Simulation summary

Crystal  Space group  Method  Result
ordered Cs2Tl2Te2Se0.5S0.5  P-1, triclinic  DFT-r2SCAN  volumetric mass density 5.393 g/cm³; mean NN distance 3.042 Å; a-axis length 8.334 Å; b 8.668 Å; lattice parameter c 9.778 Å; average distance from S to its 2 nearest neighbors 2.644 Å
ordered Hf2Sb0.5As0.5  Cmcm, orthorhombic  DFT-r2SCAN  volumetric mass density 12.33 g/cm³; mean NN distance 2.819 Å; a-axis length 5.670 Å; b 15.21 Å; lattice parameter c 5.687 Å; average distance from As to its 9 nearest neighbors 2.885 Å
Mn3CoFe6Ni6  I4mm  DFT-r2SCAN  volumetric mass density 8.074 g/cm³; mean NN distance 2.485 Å; a-axis length 5.000 Å; lattice parameter c 14.99 Å; average distance from Mn to its 12 nearest neighbors 2.556 Å; average distance from Co to its 12 nearest neighbors 2.541 Å
BiSbGeO5  Cm, monoclinic  DFT-r2SCAN  volumetric mass density 6.903 g/cm³; mean NN distance 1.908 Å; a-axis length 5.398 Å; b 15.88 Å; lattice parameter c 5.427 Å; lattice angle β of the conventional cell 91.53 deg
In2Te4S  C2/m, monoclinic  HSE06+D3  volumetric mass density 5.590 g/cm³; mean NN distance 2.757 Å; a-axis length 13.69 Å; b 4.123 Å; lattice parameter c 9.764 Å; lattice angle β of the conventional cell 123.6 deg
Sr5BaN3H3  P31m, trigonal  DFT-PBEsol  volumetric mass density 4.411 g/cm³; mean NN distance 2.581 Å; a-axis length 6.442 Å; lattice parameter c 6.500 Å; average distance from Ba to its 6 nearest neighbors 2.784 Å; average distance from Sr to its 6 nearest neighbors 2.684 Å
NbTaSr3O8  R3m, rhombohedral  DFT-HSE06  volumetric mass density 5.354 g/cm³; mean NN distance 1.982 Å; a-axis length 5.976 Å; lattice parameter c 20.00 Å; average distance from Ta to its 4 nearest neighbors 1.847 Å; average distance from Nb to its 4 nearest neighbors 1.837 Å
SnTeS  P42mc  r²SCAN+D3(BJ)  volumetric mass density 4.975 g/cm³; mean NN distance 2.562 Å; average distance from S to its 2 nearest neighbors 2.482 Å; average distance from Te to its 2 nearest neighbors 2.723 Å